Calculated properties

alpha-alumina, Ge incorporated on the Al sublattice, spin-polarized, total moment 1 μB at charge state -2 and 0 μB at charge state -3; DD-r2SCAN (remark: one charge is never the lowest (negative U)); mass-weighted displacement ΔQ between the charge states (-2/-3) 3.62 amu^½ Å; largest displacement of an atom between the charge states (-2/-3) 0.62 Å
4H-SiC (space group P63mc), N on C's site next to a vacancy of C, on the hexagonal site of C and the quasi-cubic site of C, net spin 0 μB at charge +3 and 1 μB at charge +2, in a metastable form at charge +2; HSE06 hybrid DFT (remark: the pair isn't bound at some charges); mass-weighted displacement ΔQ between the charge states (+3/+2) 1.74 amu^½ Å; largest displacement of an atom between the charge states (+3/+2) 0.21 Å
baddeleyite-type hafnium oxide, vacancy-H pair (Vac<sub>Hf</sub>–H<sub>i</sub>), net spin moment: 0 μB for charge +1, 1 μB for charge 0, metastable defect configuration for charge 0; DD-r2SCAN; mass-weighted displacement ΔQ between the charge states (+1/0) 5.33 amu^½ Å; largest displacement of an atom between the charge states (+1/0) 0.76 Å